Relaxed structures from a DFT study of these cases:
- diethylzinc adsorbed on amorphous HfO2 with 6.7 OH per nm²
- the reaction ZnEt2 → ZnEt* + Et* (ZnEt2 = diethylzinc) on amorphous HfO2 with 6.7 OH per nm²
- the reaction O-H* + ZnEt2 → O-ZnEt* + C2H6 (ZnEt2 = diethylzinc) on amorphous HfO2 with 6.7 OH per nm²

They can include metastable forms and reference structures, such as a clean host or a free molecule. Learned potentials proposed many of the starting structures, and made any amorphous part.

A slab (C4H24Hf28O63Zn), relaxed in r2SCAN+rVV10 with the first 49 atoms held:
120
Lattice="11.0452 0 0 -0.3012 10.8186 0 0 0 35" pbc="T T F"
H 3.936 6.808 6
O 4.146 7.474 6.655
H 0.503 1.544 7.021
H 2.618 3.776 7.006
O 1.034 0.885 7.479
O 1.971 3.436 7.627
H 6.892 8.544 7.691
O 1.544 9.102 7.87
O 9.528 8.735 8.066
Hf 3.057 7.979 8.209
H 4.377 10.627 8.22
O 2.018 6.307 8.3
O 4.565 9.685 8.312
O 6.901 8.256 8.61
Hf -0.088 9.996 8.558
O 10.165 4.413 8.75
Hf 2.333 1.742 8.914
O 4.261 1.958 8.916
Hf 1.026 4.792 8.981
H 6.879 6.044 8.958
O 9.872 0.572 9.287
O 6.962 5.309 9.578
O 7.57 2.533 9.751
Hf 8.725 8.243 9.782
O 1.72 0.124 9.932
Hf 5.617 9.168 10.042
O 1.548 3.061 10.13
Hf 8.717 4.309 10.109
O 3.958 7.954 10.117
Hf 5.618 2.347 10.356
O 9.403 6.454 10.39
O 10.53 9.066 10.431
O 5.564 0.263 10.567
Hf 8.797 1.012 10.78
O 7.66 9.826 10.836
O 0.983 5.385 10.872
O 5.046 4.194 10.951
O 6.887 7.56 10.973
O 9.74 2.813 11.216
Hf 6.206 5.764 11.69
O 1.466 8.172 11.661
Hf 0.732 10.249 11.7
Hf -0.152 6.857 11.828
Hf 0.517 3.438 11.92
O 7.726 4.499 11.956
O 4.279 2.08 12.061
O 6.846 1.814 12.203
Hf 3.387 7.977 12.179
O 5.192 9.052 12.168
O 9.968 0.168 12.252
O 0.989 1.481 12.339
O 4.166 6.114 12.327
Hf 5.16 0.299 12.637
O 10.296 5.039 12.589
O 2.797 10.185 12.556
Hf 4.022 3.996 12.769
O 9.405 8.094 12.823
Hf 7.38 8.679 12.76
O 2.08 3.896 13.159
O 6.735 6.878 13.457
O 6.701 10.449 13.505
Hf 7.478 3.134 13.595
O 5.778 4.265 13.588
O 0.451 9.906 13.729
O 0.405 6.861 13.915
Hf 10.787 1.065 13.981
O -0.071 3.154 14.214
O 3.02 8.118 14.246
O 8.856 1.734 14.254
O 4.452 0.14 14.537
Hf 10.253 5.143 14.574
O 8.289 4.726 14.775
H 5.722 4.989 14.831
Hf 10.17 8.605 14.777
Hf 2.255 10.095 14.758
O 7.909 8.727 14.899
O 3.194 5.227 15.014
O 1.565 1.23 15.07
O 6.555 1.879 15.067
Hf 7.907 0.152 15.154
O 3.895 2.873 15.194
Hf 1.862 3.331 15.153
Hf 7.487 6.65 15.38
Hf 1.927 6.81 15.378
O 9.612 10.524 15.363
O 9.522 6.819 15.634
O 0.76 5.034 15.829
O 5.818 5.426 15.755
O 0.997 8.639 15.855
Hf 4.906 1.387 16.062
H 9.673 3.161 16.712
O 3.118 10.733 16.71
O 6.559 0.007 16.762
Hf 4.203 4.733 16.787
O 2.436 3.549 17.226
O 2.965 6.491 17.171
H 6.149 9.99 17.232
H 7.495 4.244 17.265
O 7.152 7.169 17.296
O 5.168 2.911 17.53
H 9.311 8.99 17.454
H 2.508 10.802 17.451
H 8.751 2.08 17.742
C 9.242 3.064 17.715
H 1.755 4.042 17.699
H 6.401 6.748 17.757
H 6.029 3.05 17.946
C 8.284 4.219 18.024
H 3.115 6.937 18.007
Zn 9.042 6.04 18.211
H 0.11 7.371 18.264
H 10.077 3.014 18.419
O 4.982 5.595 18.45
C 9.643 8.891 18.493
H 10.374 9.689 18.666
C 10.198 7.498 18.786
H 7.792 4.03 18.993
H 5.515 5.094 19.071
H 8.761 9.106 19.101
H 10.429 7.408 19.853

A slab (C4H24Hf28O63Zn), relaxed in r2SCAN+rVV10 with the first 49 atoms held:
120
Lattice="11.0452 0 0 -0.3012 10.8186 0 0 0 35" pbc="T T F"
H 3.936 6.808 6
O 4.146 7.474 6.655
H 0.503 1.544 7.021
H 2.618 3.776 7.006
O 1.034 0.885 7.479
O 1.971 3.436 7.627
H 6.892 8.544 7.691
O 1.544 9.102 7.87
O 9.528 8.735 8.066
Hf 3.057 7.979 8.209
H 4.377 10.627 8.22
O 2.018 6.307 8.3
O 4.565 9.685 8.312
O 6.901 8.256 8.61
Hf -0.088 9.996 8.558
O 10.165 4.413 8.75
Hf 2.333 1.742 8.914
O 4.261 1.958 8.916
Hf 1.026 4.792 8.981
H 6.879 6.044 8.958
O 9.872 0.572 9.287
O 6.962 5.309 9.578
O 7.57 2.533 9.751
Hf 8.725 8.243 9.782
O 1.72 0.124 9.932
Hf 5.617 9.168 10.042
O 1.548 3.061 10.13
Hf 8.717 4.309 10.109
O 3.958 7.954 10.117
Hf 5.618 2.347 10.356
O 9.403 6.454 10.39
O 10.53 9.066 10.431
O 5.564 0.263 10.567
Hf 8.797 1.012 10.78
O 7.66 9.826 10.836
O 0.983 5.385 10.872
O 5.046 4.194 10.951
O 6.887 7.56 10.973
O 9.74 2.813 11.216
Hf 6.206 5.764 11.69
O 1.466 8.172 11.661
Hf 0.732 10.249 11.7
Hf -0.152 6.857 11.828
Hf 0.517 3.438 11.92
O 7.726 4.499 11.956
O 4.279 2.08 12.061
O 6.846 1.814 12.203
Hf 3.387 7.977 12.179
O 5.192 9.052 12.168
O 9.971 0.17 12.251
O 0.993 1.484 12.341
O 4.168 6.116 12.331
Hf 5.163 0.299 12.636
O 10.293 5.041 12.588
O 2.795 10.187 12.557
Hf 4.027 3.987 12.782
O 9.406 8.098 12.825
Hf 7.381 8.679 12.76
O 2.078 3.923 13.155
O 6.74 6.879 13.457
O 6.705 10.451 13.504
Hf 7.482 3.14 13.59
O 5.789 4.282 13.586
O 0.449 9.908 13.73
O 0.406 6.862 13.915
Hf 10.786 1.066 13.98
O -0.069 3.155 14.206
O 3.016 8.12 14.248
O 8.856 1.737 14.256
O 4.46 0.123 14.536
Hf 10.256 5.143 14.573
O 8.294 4.727 14.779
H 5.727 4.996 14.831
Hf 10.168 8.609 14.779
Hf 2.255 10.095 14.756
O 7.908 8.728 14.904
O 3.199 5.242 15.028
O 1.561 1.233 15.07
O 6.55 1.887 15.053
O 3.893 2.868 15.105
Hf 1.864 3.331 15.138
Hf 7.902 0.158 15.155
Hf 7.495 6.653 15.381
Hf 1.921 6.815 15.378
O 9.609 10.528 15.364
O 9.528 6.82 15.632
O 0.764 5.027 15.829
O 5.821 5.434 15.757
O 0.996 8.645 15.857
Hf 4.892 1.408 16.035
H 9.69 3.138 16.73
O 3.11 10.758 16.706
O 6.545 0.032 16.757
Hf 4.204 4.769 16.795
O 2.471 3.526 17.204
H 7.506 4.232 17.242
O 2.95 6.505 17.183
H 6.124 10.024 17.238
O 7.178 7.152 17.306
H 2.793 0.033 17.437
O 5.169 2.939 17.496
H 9.325 8.947 17.458
H 8.733 2.053 17.727
C 9.232 3.034 17.72
H 1.783 3.987 17.699
H 6.417 6.75 17.766
H 6.053 3.077 17.867
C 8.277 4.194 18.018
H 3.084 6.959 18.018
Zn 9.048 6.009 18.215
H 0.133 7.304 18.235
H 10.049 2.97 18.445
O 4.983 5.626 18.458
C 9.697 8.853 18.484
H 10.451 9.636 18.619
C 10.233 7.452 18.773
H 7.765 4.004 18.976
H 5.518 5.113 19.068
H 8.844 9.094 19.124
H 10.482 7.36 19.836

A slab (C4H24Hf28O63Zn), relaxed in r2SCAN+rVV10 with the first 49 atoms held:
120
Lattice="11.0452 0 0 -0.3012 10.8186 0 0 0 35" pbc="T T F"
H 3.936 6.808 6
O 4.146 7.474 6.655
H 0.503 1.544 7.021
H 2.618 3.776 7.006
O 1.034 0.885 7.479
O 1.971 3.436 7.627
H 6.892 8.544 7.691
O 1.544 9.102 7.87
O 9.528 8.735 8.066
Hf 3.057 7.979 8.209
H 4.377 10.627 8.22
O 2.018 6.307 8.3
O 4.565 9.685 8.312
O 6.901 8.256 8.61
Hf -0.088 9.996 8.558
O 10.165 4.413 8.75
Hf 2.333 1.742 8.914
O 4.261 1.958 8.916
Hf 1.026 4.792 8.981
H 6.879 6.044 8.958
O 9.872 0.572 9.287
O 6.962 5.309 9.578
O 7.57 2.533 9.751
Hf 8.725 8.243 9.782
O 1.72 0.124 9.932
Hf 5.617 9.168 10.042
O 1.548 3.061 10.13
Hf 8.717 4.309 10.109
O 3.958 7.954 10.117
Hf 5.618 2.347 10.356
O 9.403 6.454 10.39
O 10.53 9.066 10.431
O 5.564 0.263 10.567
Hf 8.797 1.012 10.78
O 7.66 9.826 10.836
O 0.983 5.385 10.872
O 5.046 4.194 10.951
O 6.887 7.56 10.973
O 9.74 2.813 11.216
Hf 6.206 5.764 11.69
O 1.466 8.172 11.661
Hf 0.732 10.249 11.7
Hf -0.152 6.857 11.828
Hf 0.517 3.438 11.92
O 7.726 4.499 11.956
O 4.279 2.08 12.061
O 6.846 1.814 12.203
Hf 3.387 7.977 12.179
O 5.192 9.052 12.168
O 9.962 0.168 12.256
O 0.984 1.48 12.337
O 4.168 6.113 12.325
Hf 5.157 0.3 12.638
O 10.3 5.039 12.595
O 2.799 10.182 12.551
Hf 4.02 4.003 12.761
O 9.403 8.091 12.809
Hf 7.381 8.689 12.754
O 2.083 3.877 13.163
O 6.732 6.88 13.46
O 6.697 10.454 13.502
Hf 7.477 3.124 13.604
O 5.771 4.248 13.592
O 0.453 9.902 13.726
O 0.395 6.865 13.919
Hf 10.789 1.066 13.984
O -0.073 3.156 14.231
O 3.021 8.113 14.243
O 8.856 1.73 14.269
O 4.439 0.148 14.536
Hf 10.241 5.148 14.582
O 8.281 4.721 14.775
Hf 10.164 8.596 14.765
Hf 2.25 10.093 14.76
H 5.75 4.926 14.857
O 7.918 8.737 14.874
O 3.199 5.209 15.011
O 1.57 1.228 15.065
O 6.552 1.866 15.072
Hf 7.91 0.137 15.156
Hf 1.863 3.333 15.165
O 3.898 2.87 15.274
Hf 7.459 6.658 15.368
Hf 1.934 6.804 15.376
O 9.624 10.519 15.354
O 9.49 6.83 15.641
O 0.757 5.045 15.827
O 5.844 5.369 15.778
O 0.994 8.624 15.855
Hf 4.915 1.353 16.083
O 3.108 10.707 16.712
O 6.247 10.784 16.748
Hf 4.203 4.7 16.794
O 2.396 3.577 17.243
O 2.972 6.475 17.167
O 6.899 7.386 17.174
H 6.172 9.928 17.191
H 7.704 4.535 17.491
H 8.849 9.662 17.492
H 2.499 10.768 17.454
O 5.124 2.864 17.571
H 9.455 4.432 17.559
H 6.22 6.865 17.649
H 1.722 4.102 17.69
H 3.162 6.94 17.985
H 5.824 2.928 18.225
C 8.551 4.432 18.179
H 0.205 9.296 18.191
O 4.999 5.591 18.434
C 9.093 9.304 18.499
H 8.483 3.426 18.619
Zn 8.666 7.398 18.579
H 10.945 0.015 18.806
C 10.514 9.746 18.863
H 5.648 5.201 19.024
C 8.599 5.545 19.229
H 8.368 9.804 19.157
H 9.445 5.37 19.902
H 7.714 5.477 19.88
H 10.776 9.444 19.881

A slab (C4H24Hf28O63Zn), relaxed in r2SCAN+rVV10 with the first 49 atoms held:
120
Lattice="11.0452 0 0 -0.3012 10.8186 0 0 0 35" pbc="T T F"
H 3.936 6.808 6
O 4.146 7.474 6.655
H 0.503 1.544 7.021
H 2.618 3.776 7.006
O 1.034 0.885 7.479
O 1.971 3.436 7.627
H 6.892 8.544 7.691
O 1.544 9.102 7.87
O 9.528 8.735 8.066
Hf 3.057 7.979 8.209
H 4.377 10.627 8.22
O 2.018 6.307 8.3
O 4.565 9.685 8.312
O 6.901 8.256 8.61
Hf -0.088 9.996 8.558
O 10.165 4.413 8.75
Hf 2.333 1.742 8.914
O 4.261 1.958 8.916
Hf 1.026 4.792 8.981
H 6.879 6.044 8.958
O 9.872 0.572 9.287
O 6.962 5.309 9.578
O 7.57 2.533 9.751
Hf 8.725 8.243 9.782
O 1.72 0.124 9.932
Hf 5.617 9.168 10.042
O 1.548 3.061 10.13
Hf 8.717 4.309 10.109
O 3.958 7.954 10.117
Hf 5.618 2.347 10.356
O 9.403 6.454 10.39
O 10.53 9.066 10.431
O 5.564 0.263 10.567
Hf 8.797 1.012 10.78
O 7.66 9.826 10.836
O 0.983 5.385 10.872
O 5.046 4.194 10.951
O 6.887 7.56 10.973
O 9.74 2.813 11.216
Hf 6.206 5.764 11.69
O 1.466 8.172 11.661
Hf 0.732 10.249 11.7
Hf -0.152 6.857 11.828
Hf 0.517 3.438 11.92
O 7.726 4.499 11.956
O 4.279 2.08 12.061
O 6.846 1.814 12.203
Hf 3.387 7.977 12.179
O 5.192 9.052 12.168
O 9.96 0.167 12.26
O 0.982 1.48 12.34
O 4.17 6.113 12.328
Hf 5.156 0.299 12.636
O 10.299 5.038 12.595
O 2.796 10.184 12.551
Hf 4.024 3.999 12.77
O 9.407 8.093 12.806
Hf 7.385 8.693 12.75
O 2.083 3.888 13.159
O 6.733 6.884 13.458
O 6.696 10.455 13.497
Hf 7.482 3.126 13.602
O 5.779 4.255 13.593
O 0.449 9.906 13.729
O 0.389 6.87 13.92
Hf 10.789 1.064 13.989
O -0.072 3.156 14.228
O 3.022 8.117 14.241
O 8.859 1.727 14.265
O 4.446 0.146 14.535
Hf 10.242 5.145 14.58
O 8.285 4.715 14.781
Hf 10.163 8.602 14.768
Hf 2.252 10.093 14.761
H 5.752 4.926 14.858
O 7.931 8.744 14.86
O 3.206 5.22 15.013
O 1.57 1.229 15.068
O 6.56 1.872 15.075
Hf 7.911 0.136 15.151
O 3.899 2.867 15.227
Hf 1.867 3.332 15.157
Hf 7.449 6.66 15.362
Hf 1.931 6.81 15.374
O 9.623 10.521 15.385
O 9.488 6.827 15.642
O 0.767 5.048 15.815
O 5.843 5.375 15.779
O 1.002 8.634 15.853
Hf 4.917 1.367 16.071
O 3.116 10.718 16.709
O 6.251 10.775 16.739
Hf 4.199 4.725 16.795
H 9.955 3.806 17.121
O 6.891 7.475 17.125
H 6.149 9.895 17.131
O 2.413 3.563 17.231
O 2.952 6.483 17.172
H 7.579 4.613 17.467
H 2.513 10.775 17.456
O 5.14 2.89 17.55
H 6.226 6.977 17.637
H 1.731 4.067 17.691
H 10.022 8.933 17.73
H 3.137 6.95 17.991
H 5.899 2.985 18.134
C 9.446 3.741 18.088
H 9.064 2.716 18.169
C 8.351 4.803 18.223
Zn 8.922 6.699 18.203
O 4.974 5.623 18.436
C 9.717 8.421 18.653
H 10.221 3.854 18.852
H 7.834 9.496 18.905
H 5.652 5.215 18.979
H 7.852 4.674 19.197
H 10.65 8.279 19.21
C 8.771 9.331 19.445
H 9.207 10.315 19.649
H 8.503 8.894 20.411

A slab (C4H24Hf28O63Zn), relaxed in r2SCAN+rVV10 with the first 49 atoms held:
120
Lattice="11.0452 0 0 -0.3012 10.8186 0 0 0 35" pbc="T T F"
H 3.936 6.808 6
O 4.146 7.474 6.655
H 0.503 1.544 7.021
H 2.618 3.776 7.006
O 1.034 0.885 7.479
O 1.971 3.436 7.627
H 6.892 8.544 7.691
O 1.544 9.102 7.87
O 9.528 8.735 8.066
Hf 3.057 7.979 8.209
H 4.377 10.627 8.22
O 2.018 6.307 8.3
O 4.565 9.685 8.312
O 6.901 8.256 8.61
Hf -0.088 9.996 8.558
O 10.165 4.413 8.75
Hf 2.333 1.742 8.914
O 4.261 1.958 8.916
Hf 1.026 4.792 8.981
H 6.879 6.044 8.958
O 9.872 0.572 9.287
O 6.962 5.309 9.578
O 7.57 2.533 9.751
Hf 8.725 8.243 9.782
O 1.72 0.124 9.932
Hf 5.617 9.168 10.042
O 1.548 3.061 10.13
Hf 8.717 4.309 10.109
O 3.958 7.954 10.117
Hf 5.618 2.347 10.356
O 9.403 6.454 10.39
O 10.53 9.066 10.431
O 5.564 0.263 10.567
Hf 8.797 1.012 10.78
O 7.66 9.826 10.836
O 0.983 5.385 10.872
O 5.046 4.194 10.951
O 6.887 7.56 10.973
O 9.74 2.813 11.216
Hf 6.206 5.764 11.69
O 1.466 8.172 11.661
Hf 0.732 10.249 11.7
Hf -0.152 6.857 11.828
Hf 0.517 3.438 11.92
O 7.726 4.499 11.956
O 4.279 2.08 12.061
O 6.846 1.814 12.203
Hf 3.387 7.977 12.179
O 5.192 9.052 12.168
O 9.963 0.169 12.255
O 0.985 1.48 12.337
O 4.166 6.113 12.323
Hf 5.156 0.299 12.638
O 10.295 5.037 12.591
O 2.798 10.185 12.552
Hf 4.022 4.003 12.766
O 9.402 8.094 12.817
Hf 7.378 8.68 12.759
O 2.083 3.882 13.158
O 6.732 6.874 13.457
O 6.699 10.45 13.5
Hf 7.476 3.125 13.601
O 5.776 4.254 13.594
O 0.451 9.905 13.727
O 0.403 6.862 13.909
Hf 10.786 1.065 13.982
O -0.073 3.153 14.222
O 3.028 8.117 14.241
O 8.854 1.73 14.268
O 4.447 0.138 14.539
Hf 10.251 5.142 14.576
O 8.29 4.712 14.8
Hf 10.168 8.603 14.771
Hf 2.252 10.092 14.76
H 5.731 4.954 14.855
O 7.906 8.727 14.891
O 3.208 5.213 15.003
O 1.567 1.225 15.066
O 6.547 1.866 15.064
Hf 7.905 0.139 15.153
O 3.895 2.866 15.241
Hf 1.866 3.327 15.156
Hf 7.478 6.639 15.374
Hf 1.939 6.802 15.364
O 9.615 10.52 15.36
O 9.513 6.826 15.625
O 0.773 5.04 15.808
O 5.831 5.392 15.776
O 0.998 8.627 15.846
Hf 4.91 1.365 16.076
O 3.111 10.713 16.712
O 6.567 0 16.769
Hf 4.197 4.711 16.794
O 2.407 3.563 17.232
O 2.966 6.487 17.157
O 7.103 7.208 17.266
H 6.183 9.988 17.254
H 7.605 4.241 17.491
H 2.506 10.768 17.459
O 5.134 2.879 17.557
H 9.271 9.394 17.567
H 1.727 4.059 17.702
H 10.105 4.69 17.674
H 6.394 6.748 17.755
H 3.13 6.934 17.99
H 5.913 2.973 18.113
Zn 9.184 6.953 18.262
H 0.615 9.028 18.312
C 8.167 4.109 18.421
H 8.413 3.04 18.504
C 9.409 5.005 18.463
O 4.952 5.58 18.461
C 9.499 8.871 18.506
C -0.172 9.317 19.014
H 5.487 5.106 19.1
H 8.718 9.209 19.201
H -0.105 10.404 19.152
H 7.492 4.343 19.253
H 9.949 4.819 19.4
H 0.067 8.858 19.978

A slab (C4H24Hf28O63Zn), relaxed in r2SCAN+rVV10 with the first 49 atoms held:
120
Lattice="11.0452 0 0 -0.3012 10.8186 0 0 0 35" pbc="T T F"
H 3.936 6.808 6
O 4.146 7.474 6.655
H 0.503 1.544 7.021
H 2.618 3.776 7.006
O 1.034 0.885 7.479
O 1.971 3.436 7.627
H 6.892 8.544 7.691
O 1.544 9.102 7.87
O 9.528 8.735 8.066
Hf 3.057 7.979 8.209
H 4.377 10.627 8.22
O 2.018 6.307 8.3
O 4.565 9.685 8.312
O 6.901 8.256 8.61
Hf -0.088 9.996 8.558
O 10.165 4.413 8.75
Hf 2.333 1.742 8.914
O 4.261 1.958 8.916
Hf 1.026 4.792 8.981
H 6.879 6.044 8.958
O 9.872 0.572 9.287
O 6.962 5.309 9.578
O 7.57 2.533 9.751
Hf 8.725 8.243 9.782
O 1.72 0.124 9.932
Hf 5.617 9.168 10.042
O 1.548 3.061 10.13
Hf 8.717 4.309 10.109
O 3.958 7.954 10.117
Hf 5.618 2.347 10.356
O 9.403 6.454 10.39
O 10.53 9.066 10.431
O 5.564 0.263 10.567
Hf 8.797 1.012 10.78
O 7.66 9.826 10.836
O 0.983 5.385 10.872
O 5.046 4.194 10.951
O 6.887 7.56 10.973
O 9.74 2.813 11.216
Hf 6.206 5.764 11.69
O 1.466 8.172 11.661
Hf 0.732 10.249 11.7
Hf -0.152 6.857 11.828
Hf 0.517 3.438 11.92
O 7.726 4.499 11.956
O 4.279 2.08 12.061
O 6.846 1.814 12.203
Hf 3.387 7.977 12.179
O 5.192 9.052 12.168
O 9.967 0.154 12.254
O 0.985 1.479 12.343
O 4.174 6.113 12.328
O 2.791 10.174 12.549
Hf 5.161 0.302 12.639
O 10.297 5.036 12.594
Hf 4.023 4.005 12.768
O 9.408 8.089 12.79
Hf 7.385 8.708 12.751
O 2.086 3.868 13.165
O 6.737 6.897 13.473
O 6.682 10.456 13.517
Hf 7.479 3.125 13.605
O 5.772 4.246 13.606
O 0.442 9.91 13.732
O 0.388 6.866 13.917
Hf 10.793 1.067 13.976
O 8.857 1.7 14.211
O -0.077 3.149 14.225
O 3.024 8.106 14.239
O 4.418 0.156 14.525
Hf 10.224 5.141 14.581
Hf 10.167 8.574 14.747
O 8.28 4.692 14.8
O 7.973 8.783 14.839
Hf 2.248 10.075 14.759
H 5.8 4.872 14.919
O 3.213 5.193 15.011
O 1.547 1.222 15.095
O 6.552 1.861 15.077
Hf 7.918 0.152 15.17
Hf 1.861 3.324 15.17
O 3.889 2.847 15.3
Hf 7.422 6.694 15.378
Hf 1.94 6.788 15.372
O 9.66 10.524 15.455
O 9.462 6.827 15.614
O 0.752 5.041 15.817
O 5.886 5.314 15.838
O 1 8.606 15.841
Hf 4.921 1.32 16.09
H 8.374 2.238 16.608
O 3.108 10.681 16.706
O 6.218 10.687 16.702
Hf 4.202 4.67 16.807
O 6.645 7.658 16.947
H 6.121 9.754 16.976
O 2.969 6.462 17.158
H 9.808 2.911 17.259
O 2.371 3.577 17.25
C 9.076 2.107 17.439
H 2.515 10.723 17.463
Zn 10.201 0.487 17.571
O 5.104 2.82 17.589
H 6.079 7.154 17.553
H 1.706 4.128 17.678
H 9.882 8.203 17.852
H 3.152 6.916 17.984
H 0.811 9.751 17.987
H 5.8 2.868 18.25
O 4.915 5.542 18.484
C -0.096 9.991 18.549
C 8.327 2.386 18.747
H 7.846 3.376 18.742
C 10.174 8.688 18.789
H 7.557 1.629 18.928
H 5.547 5.158 19.093
H 10.766 7.952 19.345
H 9.254 8.854 19.354
H 0.215 10.419 19.508
H 8.989 2.367 19.616

A slab (C4H24Hf28O63Zn), relaxed in r2SCAN+rVV10 with the first 49 atoms held:
120
Lattice="11.0452 0 0 -0.3012 10.8186 0 0 0 35" pbc="T T F"
H 3.936 6.808 6
O 4.146 7.474 6.655
H 0.503 1.544 7.021
H 2.618 3.776 7.005
O 1.034 0.885 7.479
O 1.971 3.436 7.627
H 6.892 8.544 7.691
O 1.544 9.102 7.87
O 9.528 8.735 8.066
Hf 3.057 7.979 8.209
H 4.377 10.627 8.22
O 2.018 6.307 8.3
O 4.565 9.685 8.312
O 6.901 8.256 8.61
Hf -0.088 9.996 8.558
O 10.165 4.413 8.75
Hf 2.333 1.742 8.914
O 4.261 1.958 8.916
Hf 1.026 4.792 8.981
H 6.879 6.044 8.958
O 9.872 0.572 9.287
O 6.962 5.309 9.578
O 7.57 2.533 9.751
Hf 8.725 8.243 9.782
O 1.72 0.124 9.932
Hf 5.617 9.168 10.042
O 1.548 3.061 10.13
Hf 8.717 4.309 10.109
O 3.958 7.954 10.117
Hf 5.618 2.347 10.356
O 9.403 6.454 10.39
O 10.53 9.066 10.431
O 5.564 0.263 10.567
Hf 8.797 1.012 10.78
O 7.66 9.826 10.836
O 0.983 5.385 10.872
O 5.046 4.194 10.951
O 6.887 7.56 10.973
O 9.74 2.813 11.216
Hf 6.206 5.764 11.69
O 1.466 8.172 11.661
Hf 0.732 10.249 11.7
Hf -0.152 6.857 11.828
Hf 0.517 3.438 11.92
O 7.726 4.499 11.956
O 4.279 2.08 12.061
O 6.846 1.814 12.203
Hf 3.387 7.977 12.179
O 5.192 9.052 12.168
O 9.963 0.165 12.25
O 0.986 1.483 12.34
O 4.176 6.115 12.334
O 2.79 10.16 12.539
Hf 5.186 0.295 12.643
O 10.296 5.041 12.592
Hf 4.025 3.993 12.76
O 9.402 8.096 12.808
Hf 7.371 8.736 12.772
O 2.085 3.891 13.168
O 6.744 6.894 13.476
Hf 7.474 3.105 13.615
O 5.773 4.251 13.6
O 6.635 10.436 13.577
O 0.45 9.897 13.717
O 0.403 6.863 13.916
Hf 10.782 1.063 13.977
O -0.078 3.159 14.221
O 8.859 1.717 14.254
O 3.042 8.126 14.263
O 4.358 0.221 14.499
Hf 10.238 5.144 14.576
Hf 2.224 10.103 14.746
O 8.278 4.716 14.786
Hf 10.16 8.582 14.75
H 5.782 4.884 14.882
O 7.949 8.728 14.903
O 3.207 5.225 15.028
O 1.555 1.241 15.07
O 6.537 1.89 15.097
Hf 1.847 3.333 15.159
Hf 7.997 0.166 15.295
O 3.891 2.887 15.262
Hf 7.456 6.655 15.346
Hf 1.929 6.818 15.374
O 9.686 10.499 15.364
O 9.48 6.813 15.63
H 5.372 9.676 15.671
O 0.753 5.051 15.824
O 5.874 5.327 15.809
O 0.989 8.617 15.861
Hf 4.902 1.377 16.054
O 5.846 10.23 16.31
O 3.074 10.707 16.7
Hf 4.187 4.702 16.787
H 8.833 2.92 16.977
O 6.665 7.464 17.11
H 10.159 1.773 17.18
O 2.369 3.596 17.242
O 2.984 6.485 17.174
H 2.441 10.791 17.419
C 8.179 0.898 17.469
C 9.176 2.064 17.57
O 5.029 2.839 17.596
H 1.68 4.146 17.634
H 6.138 6.791 17.608
H 7.23 1.214 17.929
H 3.134 6.936 18.007
Zn 6.108 9.134 17.956
H 8.536 0.073 18.113
H 5.496 2.804 18.433
O 5.028 5.608 18.428
H 9.338 2.42 18.595
H 5.638 5.163 19.02
H 4.531 0.406 19.342
H 6.155 0.89 19.834
C 5.573 9.552 19.774
C 5.363 0.156 20.006
H 4.8 8.825 20.048
H 6.418 9.344 20.437
H 5.007 0.305 21.031

A slab (C2H18Hf28O63Zn), relaxed in r2SCAN+rVV10 with the first 49 atoms held:
112
Lattice="11.0452 0 0 -0.3012 10.8186 0 0 0 35" pbc="T T F"
H 3.936 6.808 6
O 4.146 7.474 6.655
H 0.503 1.544 7.021
H 2.618 3.776 7.006
O 1.034 0.885 7.479
O 1.971 3.436 7.627
H 6.892 8.544 7.691
O 1.544 9.102 7.87
O 9.528 8.735 8.066
Hf 3.057 7.979 8.209
H 4.377 10.627 8.22
O 2.018 6.307 8.3
O 4.565 9.685 8.312
O 6.901 8.256 8.61
Hf -0.088 9.996 8.558
O 10.165 4.413 8.75
Hf 2.333 1.742 8.914
O 4.261 1.958 8.916
Hf 1.026 4.792 8.981
H 6.879 6.044 8.958
O 9.872 0.572 9.287
O 6.962 5.309 9.578
O 7.57 2.533 9.751
Hf 8.725 8.243 9.782
O 1.72 0.124 9.932
Hf 5.617 9.168 10.042
O 1.548 3.061 10.13
Hf 8.717 4.309 10.109
O 3.958 7.954 10.117
Hf 5.618 2.347 10.356
O 9.403 6.454 10.39
O 10.53 9.066 10.431
O 5.564 0.263 10.567
Hf 8.797 1.012 10.78
O 7.66 9.826 10.836
O 0.983 5.385 10.872
O 5.046 4.194 10.951
O 6.887 7.56 10.973
O 9.74 2.813 11.216
Hf 6.206 5.764 11.69
O 1.466 8.172 11.661
Hf 0.732 10.249 11.7
Hf -0.152 6.857 11.828
Hf 0.517 3.438 11.92
O 7.726 4.499 11.956
O 4.279 2.08 12.061
O 6.846 1.814 12.203
Hf 3.387 7.977 12.179
O 5.192 9.052 12.168
O 9.97 0.165 12.256
O 0.991 1.484 12.346
O 4.175 6.12 12.336
Hf 5.151 0.3 12.642
O 10.293 5.044 12.596
O 2.794 10.185 12.55
Hf 4.03 3.98 12.797
O 9.412 8.1 12.814
Hf 7.384 8.689 12.751
O 2.073 3.936 13.142
O 6.76 6.881 13.459
O 6.704 10.457 13.49
Hf 7.49 3.136 13.589
O 5.803 4.291 13.579
O 0.459 9.912 13.735
O 0.416 6.87 13.918
Hf 10.786 1.06 13.986
O -0.074 3.156 14.21
O 8.864 1.732 14.255
O 3.021 8.127 14.254
O 4.449 0.145 14.53
Hf 10.255 5.156 14.581
O 8.3 4.719 14.816
H 5.759 4.987 14.819
Hf 10.174 8.611 14.76
Hf 2.274 10.109 14.76
O 7.912 8.743 14.885
O 3.885 2.88 15.048
O 3.21 5.245 15.009
Hf 7.894 0.157 15.141
O 1.558 1.231 15.075
O 6.568 1.896 15.057
Hf 1.856 3.319 15.117
Hf 7.485 6.659 15.368
Hf 1.934 6.817 15.382
O 9.609 10.521 15.387
O 9.512 6.843 15.623
O 0.769 5.043 15.818
O 5.843 5.417 15.753
O 0.996 8.631 15.874
Hf 4.912 1.45 16.075
Hf 4.195 4.68 16.744
O 3.122 10.773 16.71
O 6.219 10.807 16.724
H 5.998 9.94 17.085
O 2.398 3.544 17.188
O 2.991 6.445 17.214
O 6.97 7.283 17.241
H 8.725 2.909 17.288
H 2.803 0.07 17.436
O 5.093 2.926 17.437
H 1.699 4.086 17.577
H 7.613 7.797 17.735
H 9.5 5.269 17.818
H 3.071 6.944 18.029
Zn 6.65 3.876 18.173
H 5.832 6.192 18.183
C 8.515 3.362 18.268
O 5.345 5.361 18.37
H 10.559 4.081 18.568
C 9.532 4.467 18.561
H 8.614 2.554 19
H 9.358 4.928 19.535
